Compound; Symmetry; Case; Theory; Driving force (−ΔE) for reaction with solid Si [eV per Si atom]; Mass of Si taken up in step 1 relative to initial sample mass [%]
orthorhombic KFe2S3; No. 63; species: Si; DFT (r2SCAN); 0.51; 17.1